Calculated properties

dimerized Si(100) slab (2×1 reconstruction, one terminal H per dimer atom), band of the skeletal bend at CH bonded to two C and Ru (mixed with the antisymmetric Ru-C stretch of CH bonded to two C and Ru; 2 modes per cell) at the reacting site after the step Si-H* + RuCp2 → Si-Ru(C5H5)* + CpH, in-plane cell area of 1.2 nm²
functional: r2SCAN+rVV10
remark: the product may have lower forms
intensity-weighted harmonic frequency ΣI_iω_i/ΣI_i: 589 1/cm
harmonic wavenumber after deuteration (H → D): 526 1/cm

α-cristobalite SiO2(101) with 4.9 single silanols per nm², band of the O-H stretch of hydrogen-bonded OH bonded to Si (the lower in wavenumber of 2 such; one mode per cell) at the reacting site after the step O-H* + SiPh(OMe)3 → O-SiPh(OMe)2* + MeOH, 1.6 nm² cell
functional: PBEsol
remark: such values missed their lab check in r2SCAN+rVV10; the product may have lower forms
harmonic frequency ω: 3080 1/cm

pristine α-Al2O3(0001), band of the C-H stretch of CH3 bonded to N (the 3rd highest in wavenumber of 3 such; 2 modes per cell) at the reacting site after the step SiMe3(NMe2) → SiMe3* + NMe2*, in-plane cell area of 1.4 nm²
functional: rev-vdW-DF2
remark: such values missed their lab check in r2SCAN+rVV10; the product may have lower forms
intensity-weighted harmonic frequency ΣI_iω_i/ΣI_i: 2774 1/cm

hydroxylated monoclinic HfO2(-111) slab carrying 2.3 bridging and 2.3 terminal OH groups per square nanometer, band of the bend of OH bonded to two Hf (the lower in wavenumber of 2 such; 2 modes per cell) at the reacting site before the step O-H* + SiMe3(NMe2) → O-SiMe3* + HNMe2, in-plane cell area of 1.3 nm²
functional: r2SCAN+rVV10
remark: such values missed their lab check in r2SCAN+rVV10
intensity-weighted harmonic frequency ΣI_iω_i/ΣI_i: 936 1/cm
harmonic wavenumber after deuteration (H → D): 679 1/cm

β-Si3N4(0001) (NH2: 6.0 nm⁻², NH: 6.0 nm⁻²), band of the bend of NH bonded to two Si (the 3rd highest in wavenumber of 3 such; one mode per cell) at the reacting site after the step N-H* + SiMe3Cl → N-SiMe2Cl* + CH4, in-plane cell area of 1.5 nm²
functional: PBEsol
remark: such values missed their lab check in r2SCAN+rVV10; the product may have lower forms
harmonic frequency ω: 950 1/cm